C dangling bond (backed by three Si, a C adatom on the hollow site) near the interface of SiO2 on the polar faces of 4H-SiC (model 4), 0.4 Å from interface 1 on the amorphous SiO2 side, Si-face (0001) 4H-SiC/SiO2 interface
functional: TASK
remark: one site in one model; one charge is only metastable; the same calculation in HSE06 missed its lab check
Fermi level above the 4H-SiC VBM at which charge states +1 and 0 have equal formation energy: -0.16 eV